First-principles data

[r²SCAN] Na2Sn2O5 [Cmcm]: shear modulus = 43 GPa, Young's modulus = 113 GPa
[r²SCAN] CaTl3 [I4/mmm]: shear modulus = 12.9 GPa, Young's modulus = 34.6 GPa
[r²SCAN+rVV10] AcZrO2N [Pnma]: shear modulus = 101 GPa, Young's modulus = 256 GPa
[r²SCAN] BaLaO(BO3) [P-6m2]: shear modulus = 37 GPa, Young's modulus = 98 GPa
[r²SCAN+rVV10] K2SiTe4 [P-1]: shear modulus = 5.8 GPa, Young's modulus = 15.2 GPa
[r²SCAN] orthorhombic perovskite CdSnO3: shear modulus = 83 GPa, Young's modulus = 216 GPa
[r²SCAN+rVV10] LiGaH4 [I-4]: shear modulus = 2.3 GPa, Young's modulus = 6.2 GPa
[r²SCAN+rVV10] Ba2NI [P-3m1]: shear modulus = 18.1 GPa, Young's modulus = 47.2 GPa
[r²SCAN] trigonal Li2ZrF6: shear modulus = 41 GPa, Young's modulus = 103 GPa
[r²SCAN] Cd(IO3)2 [P3]: shear modulus = 16.5 GPa, Young's modulus = 41.5 GPa
[r²SCAN] SmNbO4 [P21/c]: shear modulus = 60 GPa, Young's modulus = 159 GPa